With r²SCAN, we obtain for ScAl3C3 (P63/mmc) (+1.5% biaxial strain in the (0001) plane) a lowest zone-centre optic mode frequency (negative when imaginary) of -34.51 cm^-1.
With PET-MAD-S 1.6 (machine-learned potential), we obtain for ordered Hf₀.₅Ti₀.₅O₂ (I4̄m2, #119) a lowest zone-centre optic mode frequency (negative when imaginary) of -145.9 cm^-1.